Simulation summary

According to r2SCAN+rVV10, ScMgBi₂ (space group #164) has a density of 7.40 g/cm³, an energy above competing phases of 66 meV/atom, a cohesive energy of 3.28 eV/atom and a states at Fermi level of 0.44 per eV per atom.
At the HSE06 level, Mo₂SbAs₃Te₄ (space group #156) shows a calculated band gap of 0.78 eV.